DFT results

According to r2SCAN, Al32O47 [#5] has a shear modulus of 160 GPa and a Young's modulus of 396 GPa.